OsRuAs4 (P2/m) by PBEsol → lowest q = 0 optical phonon frequency ν_opt (minus sign if imaginary) 130.9 cm⁻¹
AlInSi2S6 (Cm, No. 8) by r2SCAN+D3(BJ) → V/N 21 Å³/atom
β-niobium subnitride (P-31m, No. 162) by HSE06 → calculated band gap 0.0 eV; vs measured: Nb2N (phase not stated): band gap 0 eV (a metal, no gap)
potassium silver cadmium sulfide (KAgCdS2) (P2/c, No. 13) by PBEsol → average ε_∞ 5.020, isotropically averaged refractive index n(λ → ∞) 2.241